| crystal | space group | case | functional | surface energy [J/m^2] |
|---|---|---|---|---|
| MgLuLi2 (110) | No. 225 | 12.5 Å film | DFT (PBE) | 0.7 |